a-InGaZnO4 (low density, 4.75 g/cc), Ga atom (bonded to 4 O at 1.82 to 1.88 Å) (the lower in coupling of 2 such), pristine, quenched model 4 by r2SCAN with semicore states (remark: such values missed their lab check; a learned potential made the glass) => quadrupole coupling C_Q of ⁷¹Ga 15.2 MHz